First-principles data

orthorhombic PtPdIr2Ca4N4 in No. 69 by r2SCAN => volume 16.8 Å^3/atom
Ti3Rh2In3 in P-62m, neutral Ti-on-In antisite, 24-atom cell, from the pure elements by PET-OMat-S (machine-learned potential) => ΔE_f 0.46 eV
rhombohedral Sb4Te3 in No. 166, titanium incorporated on the antimony sublattice (Ti_Sb) (6-fold site), 1 in 16 by HSE06 (remark: doubtful: it includes the strain energy of another functional's geometry) => ΔE_sub -1.69 eV
tetragonal Ba4P2S in No. 141, neutral phosphorus self-interstitial (P_i), 28-atom cell by PBEsol => calculated largest gap near E_F 0.678 eV, calculated gap between the highest occupied and lowest unoccupied levels 0.000 eV
La2PdZnAs2O2 in P-4m2, S substituting for As, 1 in 8 by r2SCAN => ΔE_sub -1.13 eV
orthorhombic Nb3B4(010) surface in No. 71, 4.9 Å film by r2SCAN => calculated energy band gap 0.00 eV; vs expt.: bulk Nb3B4 (Immm): band gap = 0 eV (metallic, no gap)
monoclinic Al4La3Ge2(010) surface in No. 12, 4.3 Å film by v2-sregTM => density of states within about 0.2 eV of the Fermi energy 0.571 states/eV per atom
tetragonal AlIn4AsSb4 in No. 119 by r2SCAN => volume 32.6 Å^3/atom
rhombohedral AlBiO3, lithium incorporated on the aluminum sublattice (Li_Al), 1 in 8 by SevenNet-0 (machine-learned potential) => ΔE_sub 4.71 eV
CaGa2As2O7 in R32 by HSE06 => E_f -1.89 eV/atom
monoclinic PtSnZrS6 in No. 8, 2D form, 2 layers by optB88-vdW => electron affinity χ 5.44 eV
tetragonal AlMg2NaS4 in No. 121 by MACE-MPA-0 (machine-learned potential) => E_f -1.31 eV/atom
monoclinic In2Cu9Ti in No. 12 by HSE06 => density of states within about 0.4 eV of the Fermi energy 0.396 states/eV per atom
monoclinic TaMgCaN3(100) surface in No. 11, 11.5 Å film by PET-MAD-S 1.6 (machine-learned potential) => surface formation energy 2.14 J m-2
hexagonal Mo2SSe2Te in No. 187, neutral molybdenum vacancy (V_Mo) (next to 3 Se and 3 Te), 36-atom cell by r²SCAN+rVV10 (remark: doubtful) => total magnetic moment per cell 0.125 μ_B, max. atomic spin moment m_s 0.037 μ_B
Sr2OTe in Cmcm, (110) surface, 12.2 Å film by HISS+SOC => ionisation energy 4.86 eV